Computed values

## LiAgCl$_{2}$ (R$\bar{3}$m, #166), -1.6% [1$\bar{1}$00] uniaxial strain
DFT (PBEsol) results
a-axis length: 3.681 Å
lattice parameter c: 18.58 Å
mass density: 4.199 g/cm³
average nearest-neighbour interatomic distance: 2.583 Å
shortest Ag–neighbor distance in the first coordination shell: 2.713 Å
longest Ag bond length in the first coordination shell: 2.726 Å